Calculated properties

With r²SCAN, we obtain for NaIrO3 (R-3, rhombohedral) an incompressibility of 91 GPa.